Ti2AlC [P63/mmc], N trapped at a vacancy of Ti by r2SCAN (remark: not checked against measurements; the lone vacancy reconstructs, with one Al atom moved from its own site to a site of Ti) -> log₁₀ cv for 50% N trapping at 100 °C (cv in vacancies per host atom) -3.5, log₁₀ cv for 50% N trapping at 400 °C (cv in vacancies per host atom) -2.5, log₁₀ cv for 50% N trapping at 800 °C (cv in vacancies per host atom) -2.0